1. amorphous InZnO_x (In/Zn = 1/2), O atom (bonded to 1 In and 3 Zn; 3.33 Å from the defect) at an O vacancy holding one H (charge +1; as H on metal; the missing O was bonded to 2 In and 1 Zn; nearest metals Zn at 1.8 Å, In at 2.0 Å, In at 2.3 Å, In at 3.2 Å and Zn at 3.5 Å): r2SCAN (remark: not checked against measurements; a learned potential made the glass; without the cell's charged background, about 0.2 eV higher per unit of positive charge; with the core hole its sign may differ) initial-state O 1s binding-energy shift (relative to its element's mean in the defect-free film) 0.50 eV, initial-state O 1s binding-energy shift (relative to the same atom without the defect) 0.34 eV
2. amorphous GaZnO_x (Ga/Zn = 2/1), O atom (bonded to 2 Ga and 1 Zn; 3.84 Å from the defect) at an O vacancy (charge +2; the missing O was bonded to 3 Ga; nearest metals Ga at 2.3 Å, Ga at 2.4 Å, Ga at 2.7 Å, Zn at 2.9 Å and Ga at 3.1 Å): r2SCAN (remark: not checked against measurements; a learned potential made the glass; includes a lasting rearrangement of the glass; without the cell's charged background, about 0.2 eV higher per unit of positive charge; with the core hole its sign may differ) initial-state O 1s binding-energy shift (relative to its element's mean in the defect-free film) -0.37 eV, initial-state O 1s binding-energy shift (relative to the same atom without the defect) -0.44 eV
3. amorphous Ga-Zn oxide (Ga:Zn = 1:1), O atom (bonded to 2 Ga and 2 Zn; 3.64 Å from the defect) at interstitial H (charge -1; as H on metal; nearest metals Zn at 1.6 Å, Zn at 1.8 Å, Ga at 2.9 Å, Zn at 3.2 Å and Zn at 3.3 Å): r2SCAN (remark: not checked against measurements; a learned potential made the glass; usually not the lowest form at this charge; without the cell's charged background, about 0.2 eV higher per unit of positive charge; with the core hole its sign may differ) initial-state O 1s binding-energy shift (relative to its element's mean in the defect-free film) 0.58 eV, initial-state O 1s binding-energy shift (relative to the same atom without the defect) 0.14 eV